Simulation summary

| formula | space group | method | remark | E_form [eV/atom] |
|---|---|---|---|---|
| Sr4Mg3Ag | P4/mmm | HSE06 | doubtful: it includes the strain energy of another functional's geometry | -0.08 |